At the r2SCAN-L level, CsO₄Br (space group No. 216) shows an average electron effective mass of 0.73 m_e.